Within r2SCAN, the point defect V_Mn× in Sc₂MnNi₂ (C2/m) (relative to the pure elements, supercell of 30 atoms) is found to have a defect formation energy of 1.8 eV.